DFT results

We ran hybrid DFT (HSE06) on In(Pd) in pyrite-type PdN2 (Pa-3) (sublattice concentration 1/8) and found that its calculated occupied-unoccupied gap is 0.000 eV.
We ran hybrid DFT (HSE06) on Li(Mg) in orthorhombic Sr4Mg3 (Cmmm) (sublattice concentration 1/12) and found that its substitution energy is 0.1 eV.